Calculated properties

PBEsol predicts that rhombohedral magnesium germanium nitride (MgGeN2) [R-3m, No. 166] (+1% biaxial strain in the (0001) plane) has a static dielectric constant κ of 24.
PBE predicts that tetragonal calcium fluoride (CaF2) [P42/mnm, No. 136] (+3.6% biaxial strain in the (001) plane, other dimensions held) has a static dielectric constant κ of 7. Experimentally, unstrained CaF2 (fluorite, Fm-3m) has a static permittivity of 6.79 (radio frequency).
PBEsol predicts that orthorhombic InAlPAs [Pmm2, No. 25] (-0.5% uniaxial strain along [001]) (remark: doubtful) has a static dielectric constant κ of 13.
PBEsol predicts that monoclinic Sr2HfSnO6 [C2/m, No. 12] (at 8 GPa) has a static dielectric constant κ of 19.